Simulation summary

K₁₃Cu₁₅Te₁₄ (space group P3, no. 143) / HSE06+D3 / calculated band gap 1.64 eV
SrCuIn₅ (space group P2₁/m, no. 11) / r2SCAN / calculated band gap 0.00 eV
TiTaN3 (space group R3c) / r2SCANh / calculated band gap 2.09 eV
ThGaSi (space group Imma, no. 74) / HSE06 / calculated band gap 0.00 eV